First-principles data

| formula | space group | case | method | remark | result |
|---|---|---|---|---|---|
| KLaSn2O6 | P4/mmm | - | hybrid DFT (HSE06) | - | theoretical band-gap energy 2.62 eV |
| (010)-oriented GeSiN$_2$O surface | Cm | film thickness 7.5 Å | PBE+D3(BJ) | doubtful: it includes the strain energy of another functional's geometry | surface energy γ 2.07 J m-2 |
| TaWS$_4$ | P$\bar{3}$m1 | substitutional As impurity at the S site (site 4 of 4), As doping level: 12.5% | DFT-LDA | - | DOS within ~0.4 eV of E$_F$ 0.325 states/eV per atom |
| L12 LuGa$_3$ | - | neutral Lu-on-Ga antisite defect, supercell of 32 atoms | DFT (PBEsol) | - | DOS within ~0.4 eV of E$_F$ 0.362 states/eV per atom |
| HfNi | - | (001) surface slab, approximately 8 Å thick, with Ti on the outermost Hf sites | DFT-LDA | - | vacuum work function 4.39 eV |
| PdNiSi | Cm | - | DFT (PBE) | - | DOS within ~0.4 eV of E$_F$ 0.266 states/eV per atom |
| (11$\bar{2}$0)-oriented NbSi$_3$C$_4$ surface | R3m | film thickness 6.3 Å | PET-MAD-S 1.6 (machine-learned potential) | - | surface energy γ 2.46 J m-2 |
| ordered MoS$_{0.5}$Se$_{1.5}$ | Cm | 2D slab, 1-layer slab | HSE06@PBE | doubtful | E$_{vac}$ − E$_{VBM}$ 5.37 eV |
| In$_2$GaP$_3$ | P3m1 | substitutional Pb impurity at the In site (site 2 of 2), 1-in-8 replacement | DFT (PBE) | doubtful: it includes the strain energy of another functional's geometry | substitution energy E$_{sub}$ 1.44 eV |
| cubic perovskite CsPbCl$_3$ | - | - | HSE06@PBE | - | theoretical band-gap energy 2.53 eV |
| geikielite (MgTiO3) | R-3 | (0001) surface, 4.6 Å film | SevenNet-l3i5 (machine-learned potential) | - | surface energy γ 1.03 J m-2 |
| (11$\bar{2}$0)-oriented MgCd$_2$S$_2$Se surface | P3m1 | film thickness 8.4 Å | HSE06@PBE | - | theoretical band-gap energy 2.84 eV |